First-principles data

Compound	System	Functional	Remark	Result
bare Cu(111)	Ge atom (bonded to 4 N) of intact adsorbed Ge(NMe2)4, coverage 1.14 per nm²	PBEsol ΔSCF on r2SCAN+rVV10 geometries	not checked against measurements; a 3p hole stands in for the 3d one; the hole is probably overscreened in this small cell	core-level Ge 3d5/2 binding-energy shift (relative to Ge bonded to 4 N in gaseous Ge(NMe2)4, after adding the adsorbate-free surface's work function) 0.70 eV
bare β-Si3N4(0001)	Ge atom (in GeH3; bonded to 3 H, and to N of the surface) of reacted GeH4 (split into GeH3 (on N and Si) and H (on Si)), coverage 0.67 per nm²	HSE06 ΔSCF on r2SCAN+rVV10 geometries	not checked against measurements; the surface is metastable, as it has a lower form; a 3p hole stands in for the 3d one; other products may be lower	core-level Ge 3d5/2 binding-energy shift (relative to Ge bonded to 4 H in gaseous GeH4) 0.56 eV